| Compound | System | Functional | Remark | Spin moment change Δms of the FM slab on coating [μB per molecule] |
|---|---|---|---|---|
| bare Ni(111) | ordered monolayer of the thiol C12H23F3S (R-SH → RS* + ½ H2, R = 12,12,12-trifluorododecyl), 3.21 molecules per nm², 1 per cell | optB88-vdW on rev-vdW-DF2 geometries | not checked against measurements; uncertain by about 0.2 μB | -0.7 |